DFT results

r2SCAN meta-GGA predicts that Cu diffusion along the [1-210] symmetric tilt boundary with a (10-12) boundary plane in hcp Ru (remark: this method missed its lab check) has a migration barrier of the pair of substitutional Cu and a vacancy on Ru sites (along [1-210]) of 2.30 eV, a migration barrier of the pair of substitutional Cu and a vacancy on Ru sites (along [10-1-1]) of 2.57 eV and a migration barrier of the Cu interstitial or interstitialcy (along [1-210]) of 0.72 eV.